Simulation summary

In2Ga2TeSe2S (space group Pm)
functional: HLE17
effective mass of electrons: 0.21 m_e